crystal & system & method & remark & result \\
\hline
reaction Ti(CH3CH(CH3)O)4* → Ti(CH3CH(CH3)O)3* + CH3CH(CH3)O* on Si-terminated C49-TiSi2(021) (axes a < c < b) & - & rev-vdW-DF2 & - & length of the breaking Ti-O bond in the transition state 2.93 angstrom; magnitude of the TS imaginary frequency with the slab atoms held fixed 104 cm-1; net charge on the adsorbate at the saddle point (Bader partitioning) -0.83 e; ZPE correction to E$_a$,fwd -0.02 eV \\
bare a-InGaZnO$_4$ & surface Zn atom (bonded to 3 O, and to 2 F of the adsorbate; 3.1 Å below the adsorbate-free surface's top heavy atom) beside reacted F2 (split into F (on Ga and Zn) and F (on Zn)), θ = 0.86 nm⁻² & PBEsol ΔSCF on r²SCAN+rVV10 geometries & its lab check passed, but had no case like this; one small patch, and a learned potential made the glass; other products may be lower & Zn 2p3/2 core-level shift with respect to the substrate line 0.40 eV \\
chlorinated monoclinic HfO$_2$ (-111) slab, with terminal Cl at 2.3 per nm² and bridging Cl at 6.9 per nm² & etch step *HfCl2 + HCl(g) → *HfCl2-Cl + H (on 1 O) (HCl splitting its H-Cl bond), at a site where one Hf atom starts bonded to O at 1.98, O at 2.03, O at 2.06, O at 2.17, O at 2.31, Cl at 2.42, Cl at 2.73 Å, 1.31 nm² cell & transition-state theory on ωB97M-V//r²SCAN+rVV10 & not checked against measurements; includes the strain of a crowded layer & log10 of the rate per vacant site in s⁻¹ for barrier crossing from the gas phase, 1 Torr and 25 °C -32.1; log10 of the rate per vacant site in s⁻¹ for barrier crossing from the gas phase, 1 Torr and 250 °C -17.5; log10 of the rate per vacant site in s⁻¹ for barrier crossing from the gas phase, 1 Torr and 600 °C -9.6; log10 of the surface reaction rate constant in s⁻¹ at 25 °C, from the adsorbed state -26.9; log10 of the surface reaction rate constant in s⁻¹ at 250 °C, from the adsorbed state -10.6; log10 of the surface reaction rate constant in s⁻¹ at 600 °C, from the adsorbed state -1.9 \\
amorphous Al$_2$O$_3$ with 7.2 OH/nm² & reaction Mo(CO)6 → Mo(CO)5* + CO at a full inhibitor layer of iodoethane (bound by EtI + H* → C2H5* + HI; 4.5 per nm²), surface cell area 1.11 nm², p = 10 Pa & transition-state theory on rev-vdW-DF2//r²SCAN+rVV10 & not checked against measurements; no saddle was found; one patch of a glass that a learned potential made; the products lie above the transition state; the slab has a lower form; with estimated vibrations & log10 of the net rate per site in s⁻¹ at 150 °C, ignoring competing reactions -21.6; log10 of the net rate per site in s⁻¹ at 250 °C, ignoring competing reactions -17.5; log10 of the net rate per site in s⁻¹ at 350 °C, ignoring competing reactions -14.6 \\
gaseous MgH(NMe2) & name: (dimethylamido)hydridomagnesium & PBE0-D3(BJ)//ωB97X-D3(BJ) & not checked against measurements & IE_v 7.39 eV; ionization energy (adiabatic) 7.14 eV; AEA 0.41 eV; anion vertical detachment energy 0.94 eV \\
wet-chemical oxidation by aqueous HO$_2$⁻ of the Ge-H bond in GeH(GeH$_3$)$_2$-H (cluster model for germanium) & microsolvated by 3 additional waters, 1 mol/L etchant, concerted oxidation & ωB97M-V/C-PCM//B3LYP-D4 & this method missed its lab check; B3LYP-D4 and ωB97M-V disagree, so the saddle may be misplaced; probably too high, as this functional overestimates saddles with a long O-O bond; ωB97M-V's barriers for Ge and SiGe are far above those from measured etch rates & free energy of activation ΔG$_{act}$ (25 °C, max. rise from reactants or any prior minimum) 142.2 kJ mol⁻¹; log10 of the Eyring rate constant per bond (s⁻¹) at 25 °C and 1 M etchant -12.1 \\
CH$_3$N* dissociation to CH$_3$* + N* on Si-terminated PtSi(011) (cell axes ordered b < a < c) & - & rev-vdW-DF2 & this method missed its lab check; the surface itself rearranges & E$_{TS}$ − E$_{IS}$, with the adsorbed reactant as initial state 2.40 eV \\
orthorhombic Pca2₁ HfO$_2$ with Zr on 75% of cation sites, the dopants ordered in consecutive neighbouring cation planes perpendicular to the polar phase's b axis & mechanically free Zr$_{24}$Hf$_8$O$_{64}$ cell, single-domain switching by way of Pbcm, oxygen traversing the cation layers & r²SCAN+rVV10 & this method missed its lab check; real films switch at far lower fields & E$_c$ (intrinsic, max. path slope, forward) 14.6 MV/cm; intrinsic coercive field for backward switching, from the steepest slope of the energy path 14.6 MV/cm \\
the Si adatom on Si-terminated C40 NbSi2(10-10) & top atoms shifted to the lowest form found in the cut's own cell & RPBE + transition-state theory with r²SCAN vibrations & the same calculation in r2SCAN missed its lab check on pure metals' adatoms & log10 of the defect diffusion coefficient along [010] in cm²/s at 300 °C -9.4; log10 of the surface mass-transport diffusivity δD (cm³/s) at 100 °C along [010], stoichiometric crystal -23.2; log10 of the surface mass-transport diffusivity δD (cm³/s) at 300 °C along [010], stoichiometric crystal -18.2; log10 of the surface mass-transport diffusivity δD (cm³/s) at 400 °C along [010], stoichiometric crystal -16.9 \\
model 2 of the SiO$_2$/Si$_3$N$_4$ interface & N atom (bonded to 1 N at 1.55 Å and 3 Si at 1.80 to 1.91 Å; 1.5 Å from the defect's centre; 6.3 Å into the amorphous Si3N4 from the interface) at an N dangling bond (backed by two Si) (charge +1; 5.3 Å into the amorphous Si3N4 from the interface) in a stack & HSE06 ΔSCF & atoms' shifts narrowly missed their lab check; one small model of the interface & N 1s BE shift (reference: mean peak position inside the amorphous Si$_3$N$_4$, defect absent) 3.07 eV \\
InMe3 adsorbed on β-Si3N4(0001) with 6.0 OH and 6.0 NH per nm² & molecular adsorbate, areal density 0.67 nm⁻² & r²SCAN+rVV10 & not checked against measurements; the surface is metastable, as it has a lower form & adsorption energy E$_{ads}$ (negative = exothermic) -0.81 eV \\
t-phase HfO$_2$ (P42/nmc) with 3.12% Sr (cation-site basis) and 1.56% compensating O vacancies (O-site basis) & in-plane lattice fixed to the polar phase's (111) plane at -3% biaxial strain, most stable orientation of this phase, one Hf$_{31}$SrO$_{63}$ special quasirandom structure & r²SCAN+rVV10 & the tetragonal cell is distorted, and is tetragonal only on average & average AIM (Bader) charge of Sr 1.58 e; average AIM (Bader) charge of Hf 2.72 e; average AIM (Bader) charge of O -1.36 e \\